Calculated properties

crystal	space group	functional	superconducting transition temperature from anisotropic Eliashberg theory with the r2SCAN functional [K]
Hf3Tc3GaGe2	P-62m	anisotropic Eliashberg theory in r²SCAN	1.8
Th2In	I4/mcm	anisotropic Eliashberg theory in r²SCAN	0.3
CuSn3As4	P-43m	anisotropic Eliashberg theory in r²SCAN	2.3